DD-PBE0 on HSE06 geometries gives an interstitial Ni atom in wurtzite GaN (P6_3mc) (charge +2, spin 1, about C3v symmetry, nucleus: Ga with 4 N at 1.93 to 2.01 Å, 4.07 Å from the atom with the most spin, mean of 3 alike) (remark: the isotropic part lacks core polarization) an isotropic hyperfine parameter a(⁶⁹Ga) of 31.2 MHz and a ⁶⁹Ga anisotropic hyperfine parameter b (A∥ = a + 2b) of 4.38 MHz.